First-principles data

With r2SCAN+SOC, we obtain for a (110)-oriented Ag2Ca3Ba2 surface (C2/m, No. 12) (slab thickness = 8.4 Å) a work function φ of 2.52 eV.

Calculations on the (110) surface of Ti2TaMn (P4/mmm) (4.2 Å film) with PBEsol yield a work function φ of 4.31 eV.

With r²SCAN, we obtain for the (100) surface of Nb2Al3 (C2/m) (3.5 Å film) a work function φ of 3.85 eV.

Calculations on a (110)-oriented AgPdZrMg surface (F-43m, No. 216) (slab thickness = 4.6 Å) with LDA yield a work function φ of 4.30 eV.

With PBEsol, we obtain for a (110)-oriented V5Sb4 surface (I4/m, No. 87) (slab thickness = 13.8 Å) a work function φ of 4.35 eV.

Calculations on a (100)-oriented AgAuHf surface (P4/nmm, No. 129) (slab thickness = 6.9 Å) with TM yield a work function φ of 3.79 eV.

With r²SCAN, we obtain for Br at the Se position in a sheet of MoNbS3Se (1/6 substitution) (remark: doubtful) a work function φ of 5.77 eV.

Calculations on a (100)-oriented film of Mo2WTa3 (around 9 Å in thickness, indices relative to the ordered structure's axes, outermost Mo exchanged for Nb) with HSE06 yield a work function φ of 4.96 eV.